Q: What does HSE06 give for vanadium (V, which isn't a vacancy) on Si's site next to a vacancy of C in 4H-SiC (P63mc) (4H polytype, charge -2, spin 1/2, on the hexagonal site of C and the quasi-cubic site of Si, about Cs symmetry, nucleus: V with 3 C at 2.12 to 2.26 Å and 3 Si at 2.49 to 2.59 Å, part of the defect and with the most spin) (remark: transition-metal guests' couplings missed their lab check; the orbital term is left out, and may be large)?
A: The principal ⁵¹V hyperfine value (smallest in size) is -18.1 MHz, the principal ⁵¹V hyperfine value (middle in size) is -31.5 MHz, the principal ⁵¹V hyperfine value (largest in size) is -236 MHz and the core-polarization part of the isotropic ⁵¹V hyperfine coupling is -291 MHz.

Task: estimate the RPBE-D3//r2SCAN+rVV10 result for Cl2 adsorption on Si0.5Ge0.5(100), each dimer OH-terminated at Si and H-terminated at Ge, in an alternating (zigzag) arrangement along the row (coverage 0.82 per nm², reacted: split into Cl (on Ge) and Cl (on Si), 1 Cl-Cl bond opened) (remark: not checked against measurements; one random arrangement of the alloy; other products may be lower).
Answer: reactive adsorption energy from the gas (negative if exothermic) -3.48 eV

Q: What does PBEsol give for aluminum replacing zinc in sphalerite zinc telluride (charge +1)?
A: The on-site force constant of Al (in any direction) is 8.1 eV/Å².

Q: What does r2SCAN give for an O atom (neighbours In at 2.02 Å (which has 4 O), In at 2.09 Å (5 O), In at 2.12 Å (4 O); 3.28 Å from the defect) at interstitial H (charge -1; as H on metal; nearest metals In at 1.8 Å, In at 2.0 Å, Ga at 2.7 Å, In at 3.5 Å and In at 3.6 Å) in amorphous In-Ga oxide (In:Ga = 2:1) (remark: not checked against measurements; a learned potential made the glass; usually not the lowest form at this charge; includes a lasting rearrangement of the glass; without the cell's charged background, about 0.2 eV higher per unit of positive charge; with the core hole its sign may differ)?
A: The initial-state O 1s binding-energy shift (relative to its element's mean in the defect-free film) is 0.57 eV and the initial-state O 1s binding-energy shift (relative to the same atom without the defect) is 0.39 eV.

Q: What does HSE06 give for interstitial O near the interface of SiO2 on Si0.5Ge0.5(001) strained to Si (2.4 Å into the amorphous SiO2 from interface 1, bonded to 2 Si at charge 0, bonded to 2 Si at charge -2, Fermi level at the VBM of Si0.5Ge0.5, against O2 molecules) (remark: one site in one model; the defect moves or rebonds away from this site; not checked against measurements)?
A: The formation energy (charge 0) is 1.31 eV.

Task: estimate the r2SCAN with semicore states result for an O atom (bonded to 3 In at 2.13 to 2.21 Å) in amorphous In-Zn oxide (In:Zn = 5:1) (defect-free, quenched sample 4) (remark: such values missed their lab check; a learned potential made the glass).
Answer: quadrupole coupling C_Q of ¹⁷O -2.22 MHz

Q: What does r2SCAN give for Ni3Sn4 (C2/m, No. 12) (Ni3Sn4-type structure, axes b < c < a, β = 105°, in tension along [001], other stresses relaxed)?
A: The distance between the Ni-Sn neighbours that the load stretches most (at 0% tensile strain) is 2.662 Å, the distance between the Ni-Sn neighbours that the load stretches most (at 1% tensile strain) is 2.692 Å, the distance between the Ni-Sn neighbours that the load stretches most (at 2.5% tensile strain) is 2.740 Å, the distance between the Ni-Sn neighbours that the load stretches most (at 5% tensile strain) is 2.822 Å, the distance between the Ni-Sn neighbours that the load stretches most (at 7.5% tensile strain) is 2.932 Å and the distance between the Ni-Sn neighbours that the load stretches most (at 8.8% tensile strain) is 3.002 Å.

Q: What does r2SCAN give for F trapped at a vacancy of Ti in TiTaN2 (I41/amd) (F next to 6 N and 2 Ta and 1 Ti) (remark: not checked against measurements; the real crystal is probably full of vacancies, unlike this ideal one)?
A: The binding energy of interstitial F to the vacancy (positive if they attract, without zero-point energy) is 1.50 eV and the binding energy of interstitial F to the vacancy (positive if they attract, with zero-point energy) is 1.50 eV.

Q: What does RPBE//r2SCAN+rVV10 give for the reaction Hf(CH3)2* + F* + CH4(g) → Hf(CH3)3* + HF(g) at a top Hf atom (originally bonded to 6 F) on HfF4(-111) surface (1.78 nm² cell) (remark: not checked against measurements)?
A: The reaction energy of the ligand's uptake is 3.00 eV.

Q: What does r2SCAN-D4/SMD//B3LYP-D4 with no outer waters give for the aqueous conversion of [Bi(C2H3O2)2(H2O)5]⁺ (distorted dodecahedral, singlet, ligand bound by 3 carboxyl O) to [Bi(C2H3O2)2(H2O)4]⁺ (dodecahedral, singlet, ligand bound by 4 carboxyl O) (balanced by liquid water; ligand, in any protonation state: acetate) (remark: not checked against measurements)?
A: The standard Gibbs energy change at 25 °C is -11.2 kJ/mol.

Q: What does PBE0-D3(BJ) on r2SCAN+rVV10 geometries give for the reaction P=O + H2 → P(H)-OH of one molecule with one P=O bond in P2O5-SiO2 glass with an atomic ratio Si:P of 8:1 (model composition Si32P4O74) (at one 1.45 Å bond picked for a low product, with the attacked P bonded to 4 O, and the double bond's O to 1 P) (remark: the glass is a bond-switching model; the highest of 2 saddles; a higher saddle may lie on the way)?
A: The calculated gap of the cell at Γ (at the transition state) is 6.73 eV.

Q: What does HSE06 on r2SCAN geometries give for a Zn atom (bonded to 4 O; 2.50 Å from the defect) at interstitial H (charge -1; as a hydroxyl; nearest metals Zn at 2.4 Å, Zn at 2.5 Å, Zn at 2.6 Å, Zn at 2.8 Å and In at 3.3 Å) in In-Zn-O in the amorphous phase (In:Zn at. ratio 1:1) (remark: such values missed their lab check; a learned potential made the glass; it may ionize in a larger cell; metals trap two of the electrons, and in HSE06 such forms are almost never as stable as charge +1)?
A: The quadrupole coupling C_Q of ⁶⁷Zn is 15.2 MHz.

Task: estimate the r2SCAN+rVV10 result for Gd-substituted Pbca ZrO2 (antipolar orthorhombic), Gd/(all cations) = 12.5%, compensating O vacancy site fraction = 3.12% (clamped to the polar phase's (001) plane at 0% biaxial strain, in its own lowest orientation, one quasi-random Zr28Gd4O62 cell).
Answer: effective coordination number of Gd 6.8, mean bond length of Gd 2.324 Å, effective coordination number of Zr 6.6, mean bond length of Zr 2.144 Å, effective coordination number of O 3.4 and mean bond length of O 2.157 Å

Q: What does HSE06 give for B on Ge's site next to a vacancy of Ge in diamond-cubic Ge (Fd-3m) (net spin 1 μB at charge -2 and 0 μB at charge -3) (remark: the pair isn't bound at some charges; less sure for a partly filled level; depends on the cell's size)?
A: The transition level above valence band (-2/-3) is 0.61 eV and the transition level below conduction band (-2/-3) is 0.19 eV.

Task: estimate the rev-vdW-DF2//r2SCAN+rVV10 result for CoCp2 adsorbed on bare β-Si3N4(0001) (coverage 0.67 per nm², intact) (remark: not checked against measurements; partly dissociated, with a bond stretched by over 18%; the surface is metastable, as it has a lower form).
Answer: adsorption energy (negative if bound) -3.90 eV

Task: estimate the ωB97M-V//ωB97X-D3(BJ) result for the vapor-phase conversion of HfI4 to Hf(N(CH3)2)I3 by protonolysis with HN(CH3)2 (byproduct HI).
Answer: Eckart tunneling factor at the highest transition state (100 °C) 1, Eckart tunneling factor at the highest transition state (200 °C) 1, Eckart tunneling factor at the highest transition state (300 °C) 1 and Eckart tunneling factor at the highest transition state (400 °C) 1

Q: What does LDA + Kubo-Greenwood on PBEsol geometries give for a random distribution of I on the Rh sublattice of rhodium (Fm-3m, No. 225) (5.8 per 100 lattice sites, atoms at rest, averaged over directions)?
A: The residual resistivity is 24.7 μΩ cm and the residual resistivity per defect concentration is 4.3 μΩ cm per % of sites.

Q: What does PBEsol on HSE06 geometries give for manganese replacing aluminum in wurtzite aluminum nitride (charge +2, spin 1, about C3v symmetry, nucleus: Al with 4 N at 1.89 Å, 5.02 Å from the atom with the most spin)?
A: The quadrupole coupling eQVzz/h of ²⁷Al is -0.08 MHz and the net spin on the atom (in its Voronoi cell) is 0.000 electrons.

Task: estimate the r2SCAN+rVV10 result for the band of the symmetric N-C stretch of CH3 bonded to N (the lower in wavenumber of 2 such; one mode per cell) at the reacting site after the step Al-O-H* + Hf(NMe2)4 → Al-O-Hf(NMe2)3* + HNMe2 (earlier: AlMe3 monomer binds at O-H and loses Me as CH4, then H2O replaces the grafted group's Me with OH, releasing CH4 (twice)) on OH-terminated α-cristobalite SiO2(101) with 4.9 single Si-OH groups per nm² (1.6 nm² cell) (remark: such values missed their lab check in r2SCAN+rVV10; the product may have lower forms).
Answer: harmonic wavenumber 928 cm-1

Q: What does LAK on r2SCAN geometries give for a Zn atom (bonded to 6 O; to 4 O without the defect; 3.74 Å from the defect) at an O vacancy with one H 3.2 Å away (charge -1; as H on metal; the missing O was bonded to 4 Zn; the metals nearest to the vacant site are Zn at 1.5 Å, Zn at 1.6 Å, Zn at 2.0 Å, Zn at 2.7 Å and Zn at 3.2 Å) in In-Zn-O in the amorphous phase (In:Zn at. ratio 1:3) (remark: such values missed their lab check; a learned potential made the glass; it may ionize in a larger cell; metals trap two of the electrons, and in HSE06 such forms are almost never as stable as charge +1)?
A: The quadrupole coupling C_Q of ⁶⁷Zn is -4.5 MHz.

Task: estimate the HISS result for interstitial Cl in amorphous In-Ga-Zn-O with an In:Ga:Zn atomic ratio of 2:1:2 (remark: a learned potential made the glass; not checked against measurements; a lower hop is often missed; one hop doesn't show how mobile it is).
Answer: standard deviation over sites of the lowest single-hop barrier (charge -1, Cl moves to another place) 0.39 eV

Task: estimate the r2SCAN+rVV10 result for an unsupported 5-cation-layer ZrO2 (211) slab cleaved from the antipolar Pbca phase (indexed on a 10.1 × 5.3 × 5.1 Å cell, at +3% biaxial strain, bare) (remark: not checked against measurements; it may have no barrier to the lower form; only metastable).
Answer: surface stress along the cell's 7.54 Å edge (positive if tensile) -0.58 N/m, surface stress perpendicular to the cell's 7.54 Å edge (positive if tensile) -3.09 N/m and magnitude of the shear surface stress along the cell's 7.54 Å edge 2.36 N/m

Q: What does r2SCAN+rVV10 give for the reaction Al-O + H2 → Al-H + H-O of one molecule with one Al-O bond in amorphous LaAlO3 network (at one 1.76 Å bond picked as typical, with the attacked Al bonded to 4 O, and the leaving O to 2 Al and 1 La at angles of 113° and 125° to the bond) (remark: a learned potential made the glass; other bonds change too)?
A: The zero-point correction to the energy of the molecule beside the bond before it reacts (relative to the free gas and the empty glass) is 0.23 eV.

Task: estimate the rev-vdW-DF2//r2SCAN+rVV10 result for the etch step *RuF + *F → RuF2(g) (the Ru is an adatom, and takes F from the terrace) on RuAl(110) with 1.0 F per nm² on the terrace (1.00 nm² cell) (remark: not checked against measurements; its electronic state is in doubt; r2SCAN+rVV10's magnetism here may be an artefact).
Answer: reaction energy (to the adsorbed product in its lowest form found) 0.01 eV

Task: estimate the binary-encounter-Bethe (BEB) theory on G0W0 levels//ωB97X-D3(BJ) result for gaseous Pt(CO)3(py) (name: tricarbonyl(pyridine)platinum) (remark: not checked against measurements).
Answer: total electron-impact ionization cross section at 10 eV 0.775 Å², total electron-impact ionization cross section at 12 eV 2.33 Å², total electron-impact ionization cross section at 15 eV 4.93 Å², total electron-impact ionization cross section at 20 eV 10.7 Å², total electron-impact ionization cross section at 30 eV 19.7 Å² and total electron-impact ionization cross section at 50 eV 27.5 Å²

Q: What does r2SCAN with semicore states give for an O atom (bonded to 4 Zn at 1.92 to 2.12 Å) in Ga-Zn-O in the amorphous phase (Ga:Zn at. ratio 1:5) (defect-free, quenched sample 3) (remark: such values missed their lab check; a learned potential made the glass)?
A: The quadrupole coupling C_Q of ¹⁷O is 3.62 MHz.

Q: What does r2SCAN give for Mo on In's site next to a vacancy of In in bixbyite In2O3 (Ia-3) (on the In site with 6 O neighbours at a mean 2.19 Å and the In site with 6 O neighbours at a mean 2.19 Å, net spin 1 μB at charge +3 and 0 μB at charge +2) (remark: one charge is never the lowest (negative U))?
A: The mass-weighted displacement ΔQ between the charge states (+3/+2) is 3.39 amu^½ Å and the largest displacement of an atom between the charge states (+3/+2) is 0.13 Å.

Q: What does optB86b-vdW on r2SCAN geometries give for Bi migration by the vacancy mechanism in IrAl (Pm-3m) (on Ir's site, paired with a vacancy of Ir) (remark: the same calculation in r2SCAN missed its lab check; may not be converged with the cell's size; an upper bound)?
A: The activation energy of diffusion at a fixed vacancy concentration is 3.38 eV.

Task: estimate the HSE06 result for Ca on Al's site next to F on O's site in alpha-Al2O3 (R-3c) (charge +2, spin 1, about C1 symmetry, nucleus: Al with 6 O at 1.80 to 2.13 Å, 6.47 Å from the atom with the most spin).
Answer: quadrupole coupling eQVzz/h of ²⁷Al -6.69 MHz, field-gradient asymmetry η 0.83, net spin on the atom (in its Voronoi cell) -0.006 electrons, net s spin on the atom (in its PAW sphere) -0.003 electrons, net p spin on the atom (in its PAW sphere) -0.004 electrons and net d spin on the atom (in its PAW sphere) -0.001 electrons

Task: estimate the r2SCAN on HSE06 geometries result for iron replacing germanium in tetragonal germanium dioxide (charge +1, spin 3/2, about D2h symmetry, nucleus: Ge with 6 O at 1.86 to 1.90 Å, 2.89 Å from the atom with the most spin, mean of 2 alike) (remark: the isotropic part lacks core polarization).
Answer: isotropic ⁷³Ge hyperfine coupling a -4.06 MHz and axial ⁷³Ge hyperfine coupling b (A∥ = a + 2b) -0.33 MHz

Q: What does transition-state theory with Eckart tunneling on CCSD(T)//ωB97X-D3(BJ) give for RuH(O)F3 + SiH4 → RuH2(O)F2 + SiH3F (gas-phase ligand exchange) (remark: not checked against measurements; a species has a lower, rearranged form; its basis overbinds saddles with such heavy atoms, so the barrier is probably too low)?
A: The log10 of the rate constant in cm³ molecule⁻¹ s⁻¹ (100 °C, high-pressure limit) is -19.7, the log10 of the rate constant in cm³ molecule⁻¹ s⁻¹ (200 °C, high-pressure limit) is -18.4, the log10 of the rate constant in cm³ molecule⁻¹ s⁻¹ (300 °C, high-pressure limit) is -17.5 and the log10 of the rate constant in cm³ molecule⁻¹ s⁻¹ (400 °C, high-pressure limit) is -16.8.

Q: What does PW6B95-D3(BJ)//ωB97X-D3(BJ) give for the protolytic elimination of HBr from TaBr4Cl + HCl to form TaBr3Cl2 in the gas phase (remark: the same calculation in ωB97M-V missed its lab check on activation energies)?
A: The activation enthalpy at 298 K (from separated reactants, singlet path) is 12.0 kJ/mol.